Simulation summary

At the rev-vdW-DF2//r2SCAN+rVV10 level, the reaction [C8H20NSi]* + Ru(EtCp)2 → EtCp* + [C8H20NSi]Ru(EtCp)* (Ru(EtCp)2 = bis(ethylcyclopentadienyl)ruthenium) at a full inhibitor layer of butyl(dimethylamino)dimethylsilane (bound by SiMe2(nBu)(NMe2) → SiC8H20N* + ½ H2; 1.3 per nm²) on clean Cu(111) surface (surface cell area 1.48 nm²) (remark: not checked against measurements; an unconfirmed saddle) shows a TS energy relative to separated reactants of 2.03 eV and a surface reaction barrier starting from the adsorbed state of 2.81 eV.
At the r2SCAN+rVV10 level, MoO2Cl2 adsorbed on a full inhibitor layer of pinacolborane (bound by HBpin + H* → BC6H12O2* + H2; 2.7 per nm²), less one molecule per cell, on non-crystalline Al2O3 with 7.2 surface OH groups per square nanometer (surface cell area 1.11 nm²) (remark: not checked against measurements; includes a rearrangement of the surface; one patch of a glass that a learned potential made; the slab has a lower form) shows an energy of molecular adsorption, with negative values meaning bound of -1.48 eV.
At the r2SCAN+rVV10 level, MoO2Cl2 adsorbed on a full inhibitor layer of butanethiol (bound by BuSH + OH* → C4H9S* + H2O; 3.8 per nm²), less one molecule per cell, on hydroxylated monoclinic HfO2(-111), with 2.3 terminal OH and 2.3 bridging OH per nm² (1.31 nm² cell) shows a nearest-neighbour distance from the molecule's Cl to surface Hf of 2.82 Å, a nearest-neighbour distance from the molecule's O to surface Hf of 2.18 Å, a d(Mo_mol···S_inh), shortest of 2.43 Å, a vertical position of the precursor's Mo atom relative to the topmost non-hydrogen atom of the unperturbed layer, positive above of -3.4 Å and a net Bader charge of the adsorbed molecule of -0.40 e.
According to transition-state theory on ωB97M-V//r2SCAN+rVV10, H2 adsorbed on hydroxylated m-ZrO2(-111) at a bridging OH density of 4.5 per nm², functionalised by O-H* + MoOCl4 → O-MoOCl3* + HCl (surface cell area 1.33 nm²) (remark: not checked against measurements) has a log10 k_des (k_des in s⁻¹) for desorption of the intact molecule at 150 °C of 12.8 and a log10 k_des (k_des in s⁻¹) for desorption of the intact molecule at 250 °C of 13.0.
According to r2SCAN+rVV10, the reaction O-[C3H9Si]* + MoO2Cl2 → O-MoOCl2(O[C3H9Si])* at a full inhibitor layer of (dimethylamino)trimethylsilane (bound by SiMe3(NMe2) + H* → SiC3H9* + C2H7N; 3.4 per nm²) on Si(100)(2×1) saturated with one OH/H pair per dimer (all OH on one side of the row) (surface cell area 1.18 nm²) (remark: not checked against measurements; an electron may have moved between the precursor and the surface) has a TS energy relative to separated reactants of 2.01 eV and a surface reaction barrier starting from the adsorbed state of 2.35 eV.
According to r2SCAN+rVV10, the reaction Ru(tmm)(CO)3 → Ru(tmm)(CO)2* + CO* (Ru(tmm)(CO)3 = tricarbonyl(trimethylenemethane)ruthenium) at a full inhibitor layer of (dimethylamino)dimethyl(octyl)silane (bound by SiMe2(nOct)(NMe2) → SiC12H28N* + ½ H2; 1.9 per nm²) on clean Ru(0001) surface (surface cell area 1.57 nm²) has a Bader charge of the reacting C atom at the transition state of 0.60 e.
According to transition-state theory on r2SCAN+rVV10, the reaction MoF6 → MoF5* + F* on Ge(100)-(2×1), with one H on each dimer atom (1.28 nm² cell, gas at 10 Pa) (remark: this method missed its lab check on sticking probabilities; a structure isn't fully relaxed; an electron probably moves on adsorption; its electronic state is in doubt; the product can fall back, so it assumes a further step that takes 1 s; with estimated vibrations) has a log10(net TOF / s⁻¹) at 150 °C, without competing reactions of -21.2, a log10(net TOF / s⁻¹) at 250 °C, without competing reactions of -19.5, a log10(net TOF / s⁻¹) at 350 °C, without competing reactions of -18.3 and a log10(net TOF / s⁻¹) at 450 °C, without competing reactions of -17.5.
At the rev-vdW-DF2//r2SCAN+rVV10 level, the reaction [C4H9S]* + RuCpEt(CO)2 → [C4H9S]Ru(C5H5)Et(CO)* + CO (RuCpEt(CO)2 = dicarbonyl(cyclopentadienyl)(ethyl)ruthenium) at a full inhibitor layer of butanethiol (bound by BuSH → C4H9S* + ½ H2; 5.6 per nm²) on bare TiN(100) (1.78 nm² cell) (remark: not checked against measurements; from a constrained structure, not a true saddle; the reference layer relaxed to a lower form) shows a TS energy relative to separated reactants of 5.34 eV.
At the transition-state theory on rev-vdW-DF2//r2SCAN+rVV10 level, the reaction [C8H17O3P]H* + MoO2Cl2 → [C8H17O3P]MoOCl2(OH)* at a full inhibitor layer of octylphosphonic acid (bound by OctPO3H2 → PC8H18O3* + ½ H2; 5.9 per nm²), less one molecule per cell, on clean Mo(110) surface (1.54 nm² supercell, gas pressure 10 Pa) (remark: not checked against measurements; an unconfirmed saddle; other bonds change too; the reference layer relaxed to a lower form; with estimated vibrations) shows a log10 of the first-order rate constant for reaction of the adsorbed species, in s⁻¹, at 400 °C of 3.4.
According to r2SCAN+rVV10, dicarbonyl(cyclopentadienyl)(ethyl)ruthenium adsorbed on a full inhibitor layer of bis(dimethylamino)dimethylsilane (bound by SiMe2(NMe2)2 + H* → SiC4H12N* + C2H7N; 2.1 per nm²), less one molecule per cell, on amorphous SiO2 with 4.1 OH per nm² (1.45 nm² cell) (remark: one patch of a glass that a learned potential made; the reference layer relaxed to a lower form; the slab has a lower form) has a nearest-neighbour distance from the molecule's H to surface Si of 2.94 Å, a vertical position of the precursor's Ru atom relative to the topmost non-hydrogen atom of the unperturbed layer, positive above of 0.4 Å and a net Bader charge of the adsorbed molecule of 0.00 e.
At the transition-state theory on r2SCAN+rVV10 level, HfCl4 adsorbed on a full inhibitor layer of (3-aminopropyl)triethoxysilane (bound by APTES → SiC7H18NO2* + C2H5O*; 1.3 per nm²), less one molecule per cell, on clean W(110) surface (surface cell area 1.48 nm²) (remark: not checked against measurements; with estimated vibrations) shows an activation energy for molecular desorption from the Arrhenius equation at 250 °C of 3.23 eV, a log10 of the desorption prefactor of the molecularly adsorbed species in s⁻¹ at 250 °C of 18.3, a log10 k_des (k_des in s⁻¹) for desorption of the intact molecule at 150 °C of -20.1, a log10 k_des (k_des in s⁻¹) for desorption of the intact molecule at 250 °C of -12.8 and a log10 k_des (k_des in s⁻¹) for desorption of the intact molecule at 350 °C of -7.8.
At the transition-state theory on rev-vdW-DF2//r2SCAN+rVV10 level, the reaction [C4H11O3P]* + Ru(tmm)(CO)3 → [C4H11O3P]Ru(tmm)(CO)2* + CO (Ru(tmm)(CO)3 = tricarbonyl(trimethylenemethane)ruthenium) at a full inhibitor layer of butylphosphonic acid (bound by BuPO3H2 + OH* → PC4H10O3* + H2O; 3.8 per nm²) on disordered RuO2 layer on Ru(0001), with 3.8 OH per nm² (a model of ruthenium's native oxide) (1.57 nm² cell, gas at 10 Pa) (remark: not checked against measurements; its electronic state is in doubt; one patch of a glass that a learned potential made; with estimated vibrations) shows a log10(net TOF / s⁻¹) at 150 °C, without competing reactions of -19.3, a log10(net TOF / s⁻¹) at 250 °C, without competing reactions of -15.8 and a log10(net TOF / s⁻¹) at 350 °C, without competing reactions of -13.4.
At the optB88-vdW//r2SCAN+rVV10 level, the reaction Ru(cymene)(chd·H)* + H2 → RuH(cymene)(chd·H)* + H* (with that H on an atom that held the fragment) on amorphous Ta2O5 with 4.7 OH per nm², functionalized through O-H* + Ru(cymene)(chd) → O-Ru(cymene)(chd·H)*, chd = cyclohexadiene (surface cell area 1.27 nm²) (remark: not checked against measurements; a lower path may exist; one patch of a glass that a learned potential made; the slab has a lower form) shows a surface reaction barrier starting from the adsorbed state of 1.04 eV and a TS energy relative to separated reactants of 0.89 eV.
At the rev-vdW-DF2//r2SCAN+rVV10 level, H2 adsorbed on a full inhibitor layer of butylphosphonic acid (bound by BuPO3H2 + OH* → PC4H10O3* + H2O; 1.4 per nm²) on amorphous WO3 with 4.1 OH per nm² (a model of tungsten's native oxide) (1.46 nm² cell) (remark: r2SCAN+rVV10 missed its lab check on layers' densities and losses; one patch of a glass that a learned potential made) shows an energy of molecular adsorption, with negative values meaning bound of -0.09 eV.
At the transition-state theory on r2SCAN+rVV10 level, MoF6 adsorbed on GaN(0001) with θ(OH) = 0.75 and θ(H2O) = 0.25 per top-layer Ga atom (1.05 nm² supercell, gas pressure 10 Pa) (remark: not checked against measurements; includes a surface proton's move; the polar slab has an unscreened field; the slab has a lower form) shows a log10 of the equilibrium fractional coverage by the intact molecule at 250 °C, ignoring reactions of 0.0.
According to transition-state theory on r2SCAN+rVV10, the reaction MoO2Br* + H2 → MoHO2* + HBr on amorphous MoO3 with 4.1 OH per nm² (a model of molybdenum's native oxide), carrying the product of O-H* + MoO2Br2 → O-MoO2Br* + HBr (1.46 nm² cell, gas at 10 Pa) (remark: not checked against measurements; one patch of a glass that a learned potential made; the precursor's own reaction is doubtful) has a base-10 logarithm of the product desorption rate constant in s⁻¹ at 250 °C of 12.1 and a log10 of the reactive uptake coefficient at 250 °C of -14.5.
At the transition-state theory on rev-vdW-DF2//r2SCAN+rVV10 level, the reaction C6H17N2Si* + H2O → SiMe2(NMe2)2 + OH* at a full inhibitor layer of bis(dimethylamino)dimethylsilane (bound by SiMe2(NMe2)2 → SiC6H17N2* + ½ H2; 1.2 per nm²) on clean Pt(111) surface (1.67 nm² supercell, gas pressure 10 Pa) (remark: r2SCAN+rVV10 missed its lab check on layers' densities and losses; the loss may only thin the layer) shows a log10(net TOF / s⁻¹) at 150 °C, without competing reactions of -13.0, a log10(net TOF / s⁻¹) at 250 °C, without competing reactions of -10.2, a log10(net TOF / s⁻¹) at 350 °C, without competing reactions of -8.3 and a log10(net TOF / s⁻¹) at 450 °C, without competing reactions of -6.9.
At the optB88-vdW//r2SCAN+rVV10 level, the reaction Si3H8 → SiH(SiH3)2* + H* (opening one of the surface's Si-Ge bonds) on (2×1)-reconstructed Si0.5Ge0.5(100) with each dimer atom capped by one H (surface cell area 1.22 nm²) (remark: not checked against measurements; one random arrangement of the alloy) shows a reaction energy to the adsorbed products, relative to the separated reactants of -0.59 eV.
According to transition-state theory on optB88-vdW//r2SCAN+rVV10, the reaction O-[C4H12NSi]* + MoCl5 → O-MoCl4* + [C4H12NSi]Cl at a full inhibitor layer of bis(dimethylamino)dimethylsilane (bound by SiMe2(NMe2)2 + H* → SiC4H12N* + C2H7N; 2.0 per nm²) on β-Si3N4(0001) with 6.0 OH and 6.0 NH per nm² (1.50 nm² cell, gas at 10 Pa) (remark: not checked against measurements; an unconfirmed saddle; the slab has a lower form; with estimated vibrations) has a log10 of the first-order rate constant for reaction of the adsorbed species, in s⁻¹, at 400 °C of -14.8.